First-principles data

[r2SCAN] AlPd₅Si (P4/mmm): B_0 = 181 GPa
[PBEsol] Pt₈V (I4/mmm): B_0 = 287 GPa
[r2SCAN+rVV10] Ga₂GeS (I4̄2d): B_0 = 67 GPa
[r2SCAN] wurtzite AlP (P6₃mc): B_0 = 90 GPa; vs experiment: AlP (F-43m): bulk modulus 95 GPa
[r2SCAN] Mg₇YSr₃LiN₈ (P3m1): B_0 = 106 GPa
[PBEsol] Sr4Ag3As4 (P63/mmc): B_0 = 51 GPa
[r2SCAN] ZnZr₆N (P1̄): B_0 = 107 GPa
[r2SCAN+rVV10] Y4CuTe3 (Pm-3m): B_0 = 67 GPa
[r2SCAN+rVV10] Cs₂C₂O₄ (Pbam): B_0 = 32 GPa
[r2SCAN+rVV10] In₄AsSe₃ (I4/mmm): B_0 = 66 GPa
[r2SCAN+U+rVV10] Ba6Fe7O16Cl (I-42d): B_0 = 84 GPa
[r2SCAN] Hf₄InS₈ (F4̄3m): B_0 = 41 GPa
[r2SCAN] KSiTe₂ (Fmm2): B_0 = 11 GPa
[r2SCAN] Zn₃Ag₄ (I4/mmm): B_0 = 104 GPa
[r2SCAN] Cu2Mg9Zn14Te24 (Pm): B_0 = 45 GPa
[r2SCAN+rVV10] HfW4Te8 (F-43m): B_0 = 64 GPa
[r2SCAN] Al₂Ga₆ZnTi₂Hf (P4/mmm): B_0 = 112 GPa
[r2SCAN+rVV10] MgSi₄C₄O (P3m1): B_0 = 210 GPa
[r2SCAN] Bi₃InZr₅ (P6₃/mcm): B_0 = 103 GPa
[r2SCAN] Ta₅Na₂N₈ (P2/c): B_0 = 175 GPa
[r2SCAN] body-centered tetragonal ZnO: B_0 = 138 GPa; vs experiment: ZnO (wurtzite, P63mc): bulk modulus 139 GPa (low-temperature limit)
[r2SCAN+D4] VO₅As (P4/n): B_0 = 46 GPa
[r2SCAN] Zr2IrPd2Cd2 (I4/mmm): B_0 = 127 GPa
[r2SCAN+rVV10] VInO₂F₄ (P1̄): B_0 = 35 GPa
[r2SCAN+rVV10] AgRh2Te4 (C2/m): B_0 = 68 GPa
[r2SCAN] Au₁₀Ag₂Cu₂₁Pd₃ (P4/mmm): B_0 = 158 GPa
[r2SCAN] AlV2O4 (Pmma): B_0 = 188 GPa
[r2SCAN+U] FeMn₂NiMg₄O₈ (I4/mmm): B_0 = 170 GPa
[r2SCAN] Cu₄Si (Cmcm): B_0 = 164 GPa
[r2SCAN] MoCuSBr (P6₃/m): B_0 = 25 GPa
[r2SCAN] Ir₂W₂C (P6₃/mmc): B_0 = 345 GPa
[r2SCAN] Y2Te3 (Fddd): B_0 = 33 GPa